DFT results

Q: What does DFT (LDA) give for the BrCs<sub>2</sub>I<sub>3</sub>Sn(100) surface (Immm) (14.4 Å thick film)?
A: The computed lowest direct band-gap energy E<sub>dir</sub> is 1.307 eV.

Task: estimate the DFT-PBEsol result for Cd<sub>2</sub>Hg<sub>2</sub>S<sub>5</sub>Zn (I-4m2).
Answer: computed lowest direct band-gap energy E<sub>dir</sub> 0.443 eV

Task: estimate the HSE06+D3(BJ) result for a sheet of PdPt<sub>3</sub>Se<sub>8</sub> (R-3m) (2 layers thick).
Answer: computed lowest direct band-gap energy E<sub>dir</sub> 1.189 eV

Q: What does DFT-HSE06 give for SrReO3 (C2/m)?
A: The computed lowest direct band-gap energy E<sub>dir</sub> is 1.797 eV.

Task: estimate the DFT-HSE06 result for LuLi2KSb2 (P-3m1).
Answer: computed lowest direct band-gap energy E<sub>dir</sub> 1.718 eV

Task: estimate the DFT-HSE06 result for a (001) film of AuCsTe (roughly 14 Å in thickness, outermost Cs sites occupied by Rb).
Answer: computed lowest direct band-gap energy E<sub>dir</sub> 1.835 eV

Task: estimate the HISS result for the CsLaSTe(11-20) surface (R3m) (11.2 Å thick film).
Answer: computed lowest direct band-gap energy E<sub>dir</sub> 2.608 eV

Task: estimate the DFT-HSE06 result for the AsCuSr(11-20) surface (P6<sub>3</sub>/mmc) (6.3 Å thick film).
Answer: computed lowest direct band-gap energy E<sub>dir</sub> 0.858 eV

Task: estimate the HISS+SOC result for the (11-20) surface of InAlAsSb (P3m1) (8.6 Å film).
Answer: computed lowest direct band-gap energy E<sub>dir</sub> 1.992 eV

Q: What does rVV10 give for a sheet of S<sub>2</sub>SnZn (P6<sub>3</sub>mc) (1-layer)?
A: The computed lowest direct band-gap energy E<sub>dir</sub> is 0.987 eV.

Task: estimate the HISS result for the Cd<sub>2</sub>SSe(110) surface (I-42d) (8.4 Å thick film).
Answer: computed lowest direct band-gap energy E<sub>dir</sub> 2.807 eV

Task: estimate the HISS result for the Mg<sub>2</sub>N<sub>2</sub>Zn(100) surface (C2/m) (4.6 Å thick film).
Answer: computed lowest direct band-gap energy E<sub>dir</sub> 1.188 eV

Task: estimate the DFT-PBEsol result for the BaN<sub>4</sub>WZr(110) surface (P2<sub>1</sub>/m) (8.0 Å thick film) (remark: doubtful: the cells may differ in a second way, such as a distortion that only some of them made, so their differences needn't come from the stated change).
Answer: computed lowest direct band-gap energy E<sub>dir</sub> 1.759 eV

Task: estimate the DFT-PBEsol result for a (11-20) slab of LiInSe<sub>2</sub> (lithium indium diselenide) (R-3m) (11.7 Å thick film).
Answer: computed lowest direct band-gap energy E<sub>dir</sub> 1.217 eV
Measurements on bulk LiInSe2 (Pna21) find a band gap of 2.86 eV.

Q: What does LAK give for the CaRb<sub>2</sub>Se<sub>4</sub>Sn<sub>2</sub>(100) surface (C2/m) (7.7 Å thick film)?
A: The computed lowest direct band-gap energy E<sub>dir</sub> is 1.849 eV.

Q: What does HSE06@PBE give for the (010) surface of InGa3P2As2 (Cm) (4.0 Å film)?
A: The computed lowest direct band-gap energy E<sub>dir</sub> is 2.630 eV.